Simulation summary

Calculations on Ba2PbO3 (P-1) (at 300 K) with r²SCAN yield a lattice contribution to the thermal conductivity of 1.8 W/m·K, a κ_lat without phonon-isotope scattering of 1.8 W/m·K, a κL at 100 nm grain size of 1.4 W/m·K, a lattice thermal diffusivity of 1.1 mm²/s, a CV/V of 1.67 MJ/(m³ K) and a heat-capacity-weighted anharmonic phonon linewidth as a percentage of frequency of 4.5.